Calculated properties

| crystal | symmetry | case | functional | remark | isotropic ²⁹Si hyperfine coupling a [MHz] | axial ²⁹Si hyperfine coupling b (A∥ = a + 2b) [MHz] |
|---|---|---|---|---|---|---|
| diamond cubic Si | Fd-3m | N on Si's site next to Pt on Si's site, charge 0, spin 1/2, about C1 symmetry, nucleus: Si with 4 Si at 2.35 to 2.37 Å, 3.83 Å from the atom with the most spin | PBEsol on HSE06 geometries | this charge is never the stable one; the isotropic part lacks core polarization | -33.6 | -3.66 |
| alpha-quartz SiO2 | P3221 | As on Si's site next to a vacancy of Si, charge 0, spin 1/2, about C1 symmetry, nucleus: Si with 4 O at 1.61 to 1.62 Å, 3.12 Å from the atom with the most spin | DD-PBE0 on HSE06 geometries | the isotropic part lacks core polarization | 0.06 | -0.43 |
| 4H-carborundum | P6<sub>3</sub>mc | W interstitial, 4H polytype, charge +1, spin 1/2, about C3v symmetry, nucleus: Si with 4 C at 1.83 to 1.88 Å, 3.99 Å from the atom with the most spin, mean of 3 alike | DD-PBE0 on HSE06 geometries | the isotropic part lacks core polarization | 3.09 | -0.45 |
| β-trisilicon tetranitride | - | native N interstitial, charge +2, spin 1/2, about Cs symmetry, nucleus: Si with 4 N at 1.68 to 1.94 Å, 2.48 Å from the atom with the most spin | DD-PBE0 on HSE06 geometries | the isotropic part lacks core polarization | -39.7 | -7.97 |